HfTiSi2 (Pmn21) | revPBE | mean density of states in a window of roughly ±0.2 eV centred on EF 0.272 states/eV per atom
Al2AsP(11-20) slab (#160), 9.9-Å-thick slab | PBE+D3 | EA 4.57 eV
Pb2SeTe(001) slab (#2), 14.5-Å-thick slab | DFT-LDA | ionization potential (IP) 4.22 eV
InSe4Ta4Te4 (#216) | DFT (PBE) (remark: doubtful) | mean density of states in a window of roughly ±0.4 eV centred on EF 0.426 states/eV per atom
beta-Ga2Se3 (Cc), (010) surface, 5.8 Å film | DFT (PBE) | EA 4.06 eV
MoO6W (#31), atomically thin sheet, 3-layer | DFT-LDA (remark: doubtful) | ionization potential (IP) 8.43 eV
AlAs4In3 (#25), neutral As vacancy (next to 1 Al and 3 In), vs. pure elements, 32 atoms/cell | PET-OMat-S (machine-learned potential) | formation energy E_f 2.44 eV
Cd5S4Se (Imm2), (100) surface, 6.2 Å film | DFT (PBEsol) | calculated band-gap energy 1.68 eV
IrMn2Pt (#12) | DFT (PBEsol) (remark: not the ground state) | volume 12.7 Å^3/atom
As2GaIn4Sb3(11-20) slab (#160), 4.4-Å-thick slab | DFT (PBE) (remark: doubtful: it includes the strain energy of another functional's geometry) | surface energy per unit area 0.32 J/m^2
Ga5PAs4 (Cm), neutral As vacancy (site 1 of 4), 30-atom cell | DFT (PBE) | calculated highest occupied to lowest unoccupied eigenvalue gap 0.000 eV
Al2Co(001) slab (#10), 12.7-Å-thick slab | RPBE | mean density of states in a window of roughly ±0.2 eV centred on EF 0.603 states/eV per atom
Cd2HgZn2SeS4 (Cm) | PET-OMAD-S (machine-learned potential) | B0 63 GPa
AlGa2InS6 (#146) | DFT (PBEsol) | mass per unit volume 4.187 g cm⁻³ | a 6.224 angstrom | unit cell dimension c 16.80 angstrom | average distance between In and its 6 nearest neighbours 2.605 angstrom | average distance between Al and its 6 nearest neighbours 2.413 angstrom
MnP-type PtSi(001) slab, 11.8-Å-thick slab | DFT-LDA (remark: doubtful: it includes the strain energy of another functional's geometry) | surface energy per unit area 1.97 J/m^2
Cu3KS2(100) slab (#12), 19.8-Å-thick slab | PET-OMAD-S (machine-learned potential) | surface energy per unit area 0.46 J/m^2
BeMnV(010) slab (#40), 11.6-Å-thick slab | MACE-MPA-0 (machine-learned potential) | surface energy per unit area 2.55 J/m^2
t-O2Zr(100) slab, 5.4-Å-thick slab | HSE03 | EA 1.90 eV; vs experimental value: O2Zr (phase not stated): electron affinity 2.07 eV
CoHfNiSi2(100) slab (#119), 7.4-Å-thick slab | WC | calculated band-gap energy 0.00 eV
rock-salt CaTe, Te-site S, 1/16 substitution | DFT (PBE) | substitution energy -0.61 eV
HfO5W (#6) | DFT (r2SCAN) | enthalpy of formation -2.85 eV atom⁻¹
diamond cubic Si (Fd-3m), Sb substituting for Si, 1.85% Sb | DFT (r2SCAN) | a 5.457 angstrom | average distance from the dopant site to its 4 nearest neighbors 2.559 angstrom | relative variation of the volume per atom 0.946 %
GeAs, sheet | DFT (PBEsol) | ionization potential (IP) 5.25 eV
CoRh(10-10) slab (#166), 4.6-Å-thick slab | DFT (PBE) | nearest-neighbor distance averaged over all atoms 2.459 angstrom | height difference between the highest and lowest nuclei in the film 3.445 angstrom | shortest nearest-neighbor distance 2.404 angstrom
HgTe3Zn2(11-20) slab (#156), 6.6-Å-thick slab | DFT (PBEsol) | calculated band-gap energy 1.36 eV
TaNbAsP (Imm2) | DFT-LDA | mean density of states in a window of roughly ±0.2 eV centred on EF 0.150 states/eV per atom | average vF 3.439 10⁵ m/s
omega-phase Ti(11-20) slab, 11.3-Å-thick slab | DFT (PBEsol) | mean density of states in a window of roughly ±0.2 eV centred on EF 1.415 states/eV per atom
Pt4SSe7 (#6), atomically thin sheet, layer number N = 1 | r2SCAN+D3(BJ) (remark: doubtful) | EA 4.46 eV
full-Heusler MnNi2Sb(110) slab, 6.3-Å-thick slab | DFT (PBE) | net magnetic moment μ 1.06 μB/atom
Sb4Se3Te3(010) slab (#12), 4.1-Å-thick slab | WC (remark: doubtful: it includes the strain energy of another functional's geometry) | surface energy per unit area 0.34 J/m^2
GeNi4Si3 (#6) | DFT (PBEsol) | mean density of states in a window of roughly ±0.4 eV centred on EF 0.304 states/eV per atom
Br3Ti (#148) | optB88-vdW | net magnetic moment μ 0.25 μB/atom